Calculated properties

At the r2SCAN-D4//ωB97X-D3(BJ) level, the gas-phase dissociative ionization e⁻ + BuPO3H2 → nBu + PO(OH)2⁺ + 2 e⁻ (parent molecule: butylphosphonic acid) (remark: not checked against measurements) shows a thermochemical threshold at 0 K of 11.70 eV.

According to r2SCAN-D4//ωB97X-D3(BJ), the dissociative attachment of a free electron to SiF2I (gas phase, products SiFI⁻ and F) (remark: not checked against measurements) has a thermochemical threshold at 0 K of 3.58 eV.

At the CCSD(T)//ωB97X-D3(BJ) level, the gas-phase electron-impact dissociative ionization e + TaOCl → TaO⁺ + Cl + 2e (remark: not checked against measurements; a ground state's spin is unsure; lacks the spin-orbit correction) shows a thermochemical threshold at 0 K of 12.34 eV.

According to PBE0-D3(BJ)//ωB97X-D3(BJ), the gas-phase ion-pair formation e⁻ + VCp → V⁺ + Cp⁻ + e⁻ (remark: not checked against measurements) has a thermochemical threshold at 0 K of 8.55 eV.

According to r2SCAN-D4//ωB97X-D3(BJ), the gas-phase ion-pair formation e⁻ + GeH2(NH2) → GeH2⁺ (as loosely held pieces) + NH2⁻ + e⁻ (remark: not checked against measurements) has a thermochemical threshold at 0 K of 11.01 eV.

According to ωB97M-V//ωB97X-D3(BJ), the gas-phase dissociative ionization e⁻ + CuCl(OH) → Cu(OH)⁺ + Cl + 2 e⁻ (remark: not checked against measurements) has a thermochemical threshold at 0 K of 12.31 eV.

According to PBE0-D3(BJ)//ωB97X-D3(BJ), the gas-phase dissociative electron attachment e⁻ + HfF(NMe2)3 → Hf(NMe2)3⁻ + F (remark: not checked against measurements) has a thermochemical threshold at 0 K of 6.81 eV.

At the B2GP-PLYP-D3(BJ)//ωB97X-D3(BJ) level, the gas-phase dissociative ionization e⁻ + WCl5(OEt) → WCl4(OEt) + Cl⁺ + 2 e⁻ (remark: not checked against measurements) shows a thermochemical threshold at 0 K of 15.40 eV.

According to PBE0-D3(BJ)//ωB97X-D3(BJ), the gas-phase ion-pair formation e⁻ + SnMe3(tBu) → SnMe2(tBu)⁺ + CH3⁻ + e⁻ (remark: not checked against measurements) has a thermochemical threshold at 0 K of 9.08 eV.

According to ωB97M-V//ωB97X-D3(BJ), the gas-phase dissociative electron attachment e⁻ + Ir(cod) → Ir⁻ + cod (cod: 1,5-cyclooctadiene) (remark: not checked against measurements; far from the other functionals) has a thermochemical threshold at 0 K of 1.59 eV.

At the ωB97M-V//ωB97X-D3(BJ) level, the gas-phase dissociative ionization e⁻ + TaMeCl4 → TaCl4⁺ + CH3 + 2 e⁻ (remark: not checked against measurements) shows a thermochemical threshold at 0 K of 9.54 eV.

According to ωB97M-V//ωB97X-D3(BJ), the gas-phase dissociative ionization e⁻ + RhCp(NH3) → Rh(NH3) + Cp⁺ + 2 e⁻ (remark: not checked against measurements) has a thermochemical threshold at 0 K of 11.56 eV.